Computed values

At the optB88-vdW level, rhombohedral RbLaSe<sub>2</sub> [R-3m] shows a calculated E<sub>gap</sub> of 2.31 eV.
According to r²SCAN, neutral interstitial strontium (Sr<sub>i</sub>) in monoclinic BaSrSiO<sub>4</sub> [P2<sub>1</sub>/m] (56-atom supercell, referenced to the pure elements) has a defect formation enthalpy ΔH<sub>f</sub> of 5.08 eV.
According to HSE, cubic MgAuSb [F-43m] (remark: doubtful: it includes the strain energy of another functional's geometry) has a formation energy of -0.48 eV per atom.
According to r²SCAN, tetragonal HfTa<sub>3</sub> [P4/mmm] has a calculated E<sub>gap</sub> of 0.00 eV.
At the HSE level, monoclinic Sr<sub>2</sub>CuP<sub>2</sub>O<sub>8</sub> (001) [C2/m] (d<sub>slab</sub> = 18.8 Å) (remark: not the ground state) shows a net spin moment of 0.08 μB per atom.
According to r²SCAN, monoclinic K<sub>4</sub>Si<sub>2</sub>As<sub>3</sub>P [Cm] has a hole conductivity effective mass (directional harmonic mean) of 0.936 m_e, an isotropic shear modulus μ (Hill approximation) of 12.60 GPa, a VRH-averaged elastic modulus E of 32.26 GPa, an energy relative to the composition-weighted average of K<sub>2</sub>SiP<sub>2</sub> and K<sub>2</sub>SiAs<sub>2</sub> in their Ibam forms of 1.277 meV/atom, a VRH Poisson's ratio of 0.280 and a longitudinal sound speed in the polycrystalline material of 3.924 km/s.
At the SevenNet-l3i5 (machine-learned potential) level, tetragonal Ba<sub>2</sub>VO<sub>4</sub> (001) [I4/mmm] (d<sub>slab</sub> = 13.3 Å) shows a γ<sub>surf</sub> of 0.23 J/m2.
At the SevenNet-0 (machine-learned potential) level, tetragonal Rh<sub>4</sub>CuAl<sub>5</sub> (110) [P4/mmm] (d<sub>slab</sub> = 8.4 Å) shows a γ<sub>surf</sub> of 1.52 J/m2.